Ba2GeO2Te2 (110) [No. 11], d_slab = 9.3 Å; GGA-PBEsol; ionization potential (IP) 3.1 eV
Rh7In3 (100) [No. 12], d_slab = 13.7 Å; r²SCAN+D3(BJ)+SOC; electronic density of states near the Fermi level (within about 0.2 eV) 1.150 states/eV per atom